Calculations on KAgO₂ (potassium silver oxide) [No. 63] with WC (remark: doubtful: it includes the strain energy of another functional's geometry) yield a ΔH_f of -0.71 eV/atom.
Calculations on ReFeP (rhenium iron phosphide) [No. 62] with HSE06 yield a calculated energy band gap of 0.00 eV.
Calculations on N substituting for O (site 1 of 4) in K2ZnSi2O6 [C2221] (1 in 24) with PBEsol yield a total spin moment per cell of 1 μ_B and a maximum site-projected spin moment of 0.484 μ_B.
With LDA, we obtain for the (010) facet of K₂W₂O₇ (potassium tungsten oxide) [No. 14] (6.9 Å film) an IP of 5.90 eV.
Calculations on the (110) intermetallic Sr₃Ca₄Zn surface [No. 123] (11.0 Å film) with PBEsol yield a γ_surf of 0.47 J/m^2.
Calculations on CoWP₂ (cobalt tungsten phosphide) [No. 194] with r2SCAN yield a lattice constant a of 3.289 Å and a unit-cell parameter c of 11.16 Å.
With r2SCAN, we obtain for the (112̄0) intermetallic BaCa₂Zn₂Ga₂ surface [No. 166] (6.8 Å film) a calculated energy band gap of 0.00 eV.
Calculations on a slab cut parallel to the (110) plane of intermetallic MgSc₃Ir₂ (about 9 Å thick (on the ordered crystal's own axes)) with PBEsol (remark: doubtful) yield a mean density of states in a window of roughly ±0.2 eV centred on E_F of 0.842 states/eV per atom.
With HSE06, we obtain for IrSn2 [Fm-3m] a calculated energy band gap of 0.00 eV. Measurements on it find a band gap of 0 eV (a metal, no gap).
With HSE06, we obtain for Cl substituting for S (site 2 of 5) in Pb4Cd3S5Te2 [Cm] (20% Cl) a calculated largest gap near E_F of 1.091 eV and a calculated HOMO-LUMO gap of 0.000 eV.
Calculations on a nanosheet of BiSbSe₂Te [No. 11] (2 layers) with TM yield an IP of 5.44 eV.
Calculations on intermetallic Fe₅Ir₄ [No. 139] with PBEsol+DMFT yield a largest persistent d-electron local moment in the paramagnet of 1.704 μ_B, an instantaneous d-shell moment (maximum over sites) of 2.388 μ_B and an effective mass enhancement of 3.344.